DFT results

Q: What does optB88-vdW//r2SCAN+rVV10 give for the reaction [C4H3S]* + Ru(tmm)(CO)3 → [C4H3S]Ru(tmm)(CO)2* + CO (Ru(tmm)(CO)3 = tricarbonyl(trimethylenemethane)ruthenium) at a full inhibitor layer of thiophene (bound by thiophene → C4H3S* + ½ H2; 4.7 per nm²) on bare Cu(111) (1.48 nm² cell) (remark: not checked against measurements; a higher saddle may lie on the way; from a constrained structure, not a true saddle; other bonds change too; the constraint may raise the top)?
A: The transition-state energy (relative to the separated reactants) is 1.70 eV and the activation barrier (from the adsorbed state) is 2.31 eV.

Task: estimate the rev-vdW-DF2//r2SCAN+rVV10 result for the reaction Ru(tmm)(CO)3 → Ru(tmm)(CO)2* + CO* (Ru(tmm)(CO)3 = tricarbonyl(trimethylenemethane)ruthenium) at a full inhibitor layer of phenylphosphonic acid (bound by PhPO3H2 → PC6H6O3* + ½ H2; 4.5 per nm²), less one molecule per cell, on bare TiN(100) surface (1.78 nm² cell) (remark: not checked against measurements; a higher saddle may lie on the way; from a constrained structure, not a true saddle).
Answer: transition-state energy (relative to the separated reactants) 2.43 eV, activation barrier (from the adsorbed state) 2.91 eV and shift of the transition-state energy by the inhibitor (inhibited less uninhibited surface, each at its best site) 2.73 eV

Task: estimate the optB88-vdW//r2SCAN+rVV10 result for the reaction HfCl4 → HfCl4* (between the inhibitors) at a full inhibitor layer of aniline (bound by aniline → aniline*; 3.3 per nm²), less one molecule per cell, on non-crystalline HfO2 with an areal fluorine density of 6.7 atoms nm⁻² (1.19 nm² cell) (remark: not checked against measurements; a lower path may exist; one patch of a glass that a learned potential made; the slab has a lower form; the top may be a constrained point on the way into the layer).
Answer: transition-state energy (relative to the separated reactants) -0.78 eV and activation barrier (from the adsorbed state) 0.48 eV

Q: What does r2SCAN+rVV10 give for the reaction CoCp2 → C10H9Co* + H* (by C-H scission; CoCp2 = bis(cyclopentadienyl)cobalt) at a full inhibitor layer of butanethiol (bound by BuSH → C4H9S* + ½ H2; 5.7 per nm²), less one molecule per cell, on pristine Ru(0001) (1.57 nm² cell) (remark: not checked against measurements; the inhibitors move aside, over an unknown barrier)?
A: The transition-state energy (relative to the separated reactants) is 0.34 eV, the activation barrier (from the adsorbed state) is 0.87 eV, the shift of the transition-state energy by the inhibitor (inhibited less uninhibited surface, each at its best site) is 1.95 eV and the reaction energy (from the separated reactants to the adsorbed products) is -0.52 eV.